Calculated properties

HfSe2/CuBiP2Se6 heterostructure (monolayer on polar monolayer), √3×√3 HfSe2 on the Cu side of the 1×1 polar layer, rotated 30°, polar layer strained to match and polarized toward the interface | optB86b-vdW (remark: not checked against measurements) | electrostatic potential step (vacuum above minus below) 0.204 V
single MoSe2 sheet on a polar monolayer In2S3 substrate of the α-In2Se3 structure type, 2×2/√3×√3 stacking, 30° rotation, mismatch taken up by the polar layer, its dipole and fourfold-coordinated side facing MoSe2 | optB86b-vdW (remark: not checked against measurements) | electrostatic potential step (vacuum above minus below) 1.481 V